First-principles data

compound; space group; case; method; remark; result
splitting of a free InBr3(CO) molecule into neutral InBr2(CO) and Br fragments; -; -; PBE0-D3(BJ)//ωB97X-D3(BJ); not checked against measurements; bond dissociation energy at 0 K 3.23 eV
HfCo6Ge6; P6/mmm; r2SCAN structure; LAK + Boltzmann transport with a constant mean free path; "the same calculation in r2SCAN missed its lab check; so anisotropic that a polycrystal's value can lie far from the mean"; "apparent carrier density from the size of the mean Hall coefficient at 295 K 3.51 ×10²² cm⁻³; Hall mobility at 295 K per nm of mean free path 1.12 cm²/(V s)"
OH-terminated amorphous InGaZnO4 (6.9 OH nm⁻²); -; "band of the bend of OH bonded to In and Zn (the higher in wavenumber of 2 such; one mode per cell), cell covering 1.2 square nanometres"; r2SCAN+rVV10; "not checked against measurements; one small patch, and a learned potential made the glass"; infrared intensity (per cell, field normal to the surface) 2.7 km/mol
amorphous Si3N4 film surface with NH2 and NH site densities of 4.3 and 4.3 nm⁻², respectively; -; reaction N-H* + Hf(MeCp)2Me(OMe) → N-Hf(MeCp)2(OMe)* + CH4 (Hf(MeCp)2Me(OMe) = methoxo(methyl)bis(methylcyclopentadienyl)hafnium), A = 1.16 nm², P = 10 Pa; transition-state theory on optB88-vdW//r2SCAN+rVV10; "r2SCAN+rVV10 missed its lab check on sticking probabilities; its edge-sharing tetrahedra may be unusually reactive; one patch of a glass that a learned potential made; the slab has a lower form; with estimated vibrations"; log10 of the rate constant of the reaction from the adsorbed state in s⁻¹ (250 °C) 1.6
α-quartz SiO2; -; defect pair of Si-site Hf and a native O interstitial (Hf_Si–O_i), -1 charge state, S = 1/2, symmetry close to C1; DD-PBE0 on HSE06 geometries; -; "net spin on all the Hf atoms -0.02 electrons; net spin on all the O atoms 1.04 electrons; net spin on all the Si atoms -0.02 electrons"
the (103)[010] symmetric tilt grain boundary in β-Sn; -; -; RPBE; "the same calculation in r2SCAN missed its lab check; may depend on the cell's size; sensitive to the k-points"; grain boundary energy 0.156 J/m²
amorphous mixed oxide of indium, gallium and zinc in the atomic proportions 1:3:6; -; "Zn atom (bonded to 4 O; 3.30 Å from the defect) at an O vacancy holding one H (charge -1; as H on metal; the missing O was bonded to 1 Ga and 3 Zn; nearest metals Ga at 1.8 Å, Zn at 1.9 Å, Zn at 2.2 Å, Zn at 2.6 Å and Zn at 3.3 Å)"; LAK on r2SCAN geometries; "such values missed their lab check; a learned potential made the glass; metals trap two of the electrons, and in HSE06 such forms are almost never as stable as charge +1"; quadrupole coupling C_Q of ⁶⁷Zn 15.4 MHz
Al6Re; Cmcm; randomly placed Re atoms on Al sites, 6.1 per 100 lattice sites, or 7% of the Al sites; LDA on PBEsol geometries; "the perfect host distorts too; many defects may have changed form on relaxing"; density of states at the Fermi level 0.32 states/(eV atom)
2H-MoS2 (P63/mmc) with As on 6.25% of the S sites (2.3×10²¹ cm⁻³); -; bulk layered crystal, periodic array of neutral dopants, at the undoped r2SCAN+rVV10 lattice, no spin-orbit coupling; r2SCAN on r2SCAN+rVV10 geometries; not checked against measurements; Fermi level below the valence band edge (undoped host with as many holes in jellium) 0.700 eV
α-Al2O3 (surface orientation (0001), no adsorbates); -; ordered monolayer of the phosphonic acid C18H39O3P (R-PO(OH)2 → RPO3H* + H*, R = octadecyl, H* on a surface anion), 2-molecule cell, 3.41 molecules/nm²; rev-vdW-DF2; "this kind of calculation missed its lab check; such tilts were far too large; protons moved, so the layer isn't quite the equation's product; includes a rearrangement of the surface"; mean tilt of the tails from the surface normal 53 degrees
the gas-phase dissociative electron attachment e⁻ + AlMe2(OH2) → AlMe2⁻ + H2O; -; -; CCSD(T)//ωB97X-D3(BJ); not checked against measurements; thermochemical threshold energy at 0 K -0.46 eV
adsorbed CH3NHCH on Ni(111); -; -; r2SCAN+rVV10//rev-vdW-DF2; the same calculation in rev-vdW-DF2 missed its lab check; formation energy (against CH4(g), NH3(g) and H2(g)) 2.00 eV
Nb substitutional at the Hf site of freestanding single-layer 1T-HfSe2; -; -; r2SCAN+rVV10; "depends on the cell's size; such values missed their lab check"; "transition level above valence band (-1/-2) 1.21 eV; transition level below conduction band (-1/-2) -0.26 eV; transition level relative to the vacuum level (-1/-2) -4.69 eV"
hydrogen-free silicon oxycarbide glass with 9 atomic percent carbon (simulated as Si42C10O64); -; reaction Si-C + HF → Si-F + H-C of one molecule with one Si-C bond, single typical site, bond length 1.89 Å, target Si coordination: 2 O and 2 C, leaving C coordination: 4 Si, angles to the bond at C: 82°, 112°, 120°; PBE0-D3(BJ) on r2SCAN+rVV10 geometries; "the same calculation in r2SCAN+rVV10 missed its lab check on reaction energies; the glass is a bond-switching model"; reaction energy (from the free gas and the empty glass, negative if favourable) -0.21 eV
Ni3Sb; Pmmn, no. 59; cell chosen so that a < b; PBEsol + Boltzmann transport; the same calculation in r2SCAN missed its lab check; "electron mean free path at 295 K, as ρλ over the phonon-limited resistivity (along a) 8.09 nm; electron mean free path at 295 K, as ρλ over the phonon-limited resistivity (along b) 7.79 nm; electron mean free path at 295 K, as ρλ over the phonon-limited resistivity (along c) 7.85 nm; current-weighted electron mean free path at 295 K (along a) 8.52 nm; current-weighted electron mean free path at 295 K (along b) 8.39 nm; current-weighted electron mean free path at 295 K (along c) 8.31 nm"
Mo(CO)6 on clean monoclinic HfO2(-111); -; adsorbed without dissociation, 0.76/nm²; RPA+rSE@PBEsol//r2SCAN+rVV10; not checked against measurements; adsorption energy (negative if bound) -1.33 eV
gas-phase dissociation GaHMe → GaH + CH3; -; -; ωB97M-V//ωB97X-D3(BJ); not checked against measurements; bond dissociation energy at 0 K 1.43 eV
amorphous TiO2 with 4.1 OH per nm²; -; "reaction C4H12NOSi* + H2O → C4H13NOSi + OH* at a full inhibitor layer of bis(dimethylamino)dimethylsilane (bound by SiMe2(NMe2)2 + H* → SiC4H12N* + C2H7N; 2.0 per nm²), 1.46 nm² cell"; r2SCAN+rVV10; one patch of a glass that a learned potential made; "length of the new H-O bond in the product 0.97 Å; length of the new O-Ti bond in the product 1.82 Å"
gaseous CrOF4⁺; -; doublet, rearranged, cation of: tetrafluorooxochromium; ωB97X-D3(BJ); -; "zero-point energy 0.341 eV; lowest harmonic wavenumber 60 cm-1; highest harmonic wavenumber 1216 cm-1"
gaseous PdO2; -; name: palladium dioxide; r2SCAN-D4//ωB97X-D3(BJ); "not checked against measurements; a ground state's spin is unsure"; "vertical ionization energy 10.21 eV; adiabatic ionization energy 10.26 eV; adiabatic electron affinity 2.97 eV; anion vertical detachment energy 2.98 eV"
gaseous Ti(OiPr)3; -; name: triisopropoxotitanium; ωB97X-D3(BJ); -; "Hirshfeld charge on the Ti atom 0.55 e; Hirshfeld charge on each isopropoxo ligand -0.18 e; Hirshfeld spin population on the Ti atom 0.98; Hirshfeld spin population on each isopropoxo ligand 0.01"
isolated neutral Hg–Tl atom pair; -; state: lowest found, energy reference: free atoms; scalar-relativistic CCSD(T); "not checked against measurements; lacks spin-orbit coupling, which matters here"; "interaction energy (2 Å apart) 5.988 eV; interaction energy (2.2 Å apart) 2.389 eV; interaction energy (2.4 Å apart) 0.842 eV; interaction energy (2.6 Å apart) 0.192 eV; interaction energy (2.8 Å apart) -0.066 eV"
Ni(CH2CHCH2)2/AlH(CH3)2 thermal ALD of NiAl (Ni(CH2CHCH2)2 dosed first) on Al/Ni-terminated NiAl(110); -; doses: 10 Pa for 2 s then 100 Pa for 10 s, with 5 s purges; a mean-field microkinetic model on optB88-vdW//rev-vdW-DF2 (worse than guessing on published processes); "this model missed its lab check; growth from the precursor alone may be false; the model has no sink for the precursor's carbon, so any that stays limits growth; saturation is unsure, as dense layers rebuild the surface; no growth of NiAl, with solid C favoured; that may be false, as this functional puts deposition too far uphill; not yet steady"; "net Al growth per cycle (200 °C) 0.018 atoms/nm²; net Ni growth per cycle (200 °C) 0.011 atoms/nm²"
gas-phase dissociative ionization e⁻ + SnMe3Ph → SnMe3 + Ph⁺ + 2 e⁻; -; -; PBE0-D3(BJ)//ωB97X-D3(BJ); not checked against measurements; thermochemical threshold energy at 0 K 11.55 eV
isolated neutral Rh–Cd atom pair; -; lowest state found, φ defined by V(r) = (Z_1Z_2e²/4πε_0r)φ(r); scalar-relativistic r2SCAN; not checked against measurements; screening function (2.4 Å apart) -5.61e-05
CH2NH2 on δ-Ni2Si(100), Ni-terminated, in the b < a < c axis setting; -; -; rev-vdW-DF2; this method missed its lab check; formation energy (against CH4(g), NH3(g) and H2(g)) 0.43 eV
reaction Co(Me-amd)2(g) + 4 SiH3Cl(g) → CoSi2(s) + HMe-amd(g) + CH3NCNCH3(g) + 2 SiCl2(g) + 1/2 C2H4(g) + 6 H2(g); -; HMe-amd: N,N'-dimethylacetamidine, Me-amd: N,N'-dimethylacetamidinate; optB88-vdW//rev-vdW-DF2; this method missed its lab check, putting depositions too far uphill; "electronic reaction energy 1.67 eV; reaction free energy with each gas at 1 bar (200 °C) -1.86 eV; reaction free energy with each gas at 1 bar (300 °C) -2.52 eV; reaction free energy with each gas at 1 bar (400 °C) -3.18 eV"
AlN(10-10) with each surface Al terminated by one F and each surface N by one H; -; etch step *Al + *NH + HCl(g) + H2O(g) → *Al-Cl + *NH-H + H2O(g) (HCl splitting its H-Cl bond over Al and NH, with H2O as the proton's relay), computational cell spanning 0.93 nm² in the surface plane; r2SCAN+rVV10; "not checked against measurements; other bonds change too"; reaction energy (from the separated reactants to the separated products, at the best site found) 1.21 eV
4H-SiC; P63mc; interstitial N, 4H polytype, charge 0, Cs symmetry, local vibrational mode: the highest of 4, mainly a stretch of C-N; r2SCAN; -; "isotope shift of the harmonic wavenumber (¹⁵N in place of ¹⁴N at the defect's N) -20.7 cm-1; isotope shift of the harmonic wavenumber (¹³C in place of ¹²C at a C 1.38 Å from the defect's N) -26.8 cm-1"
a-InGaO (In:Ga = 1:1); -; O atom (bonded to 1 In and 3 Ga at 1.88 to 2.15 Å), non-defective cell, melt-quench realization 1; r2SCAN; "such values missed their lab check; a learned potential made the glass"; "quadrupole coupling C_Q of ¹⁷O -2.55 MHz; field-gradient asymmetry η 0.46"
a 3-atom Sn cluster on graphene; -; lowest form found, unreacted with the surface; PBEsol; the same calculation in r2SCAN+rVV10 missed its lab check; "binding energy per atom against isolated adatoms (positive if bound) 1.65 eV; energy to detach one atom as an isolated adatom 2.85 eV"
decomposition of adsorbed BHOC(CF3)(CHC(CF3)(O)) to adsorbed hfac and BH on Cu(111); -; hfac: hexafluoroacetylacetonate; harmonic transition-state theory on optB88-vdW//rev-vdW-DF2; the same calculation in rev-vdW-DF2 missed its lab check on barriers; "log10 of the forward rate constant in s⁻¹ (200 °C) 2.4; log10 of the forward rate constant in s⁻¹ (300 °C) 4.4; log10 of the forward rate constant in s⁻¹ (400 °C) 5.9; log10 of the backward rate constant in s⁻¹ (300 °C, per site at unit coverages) 10.1"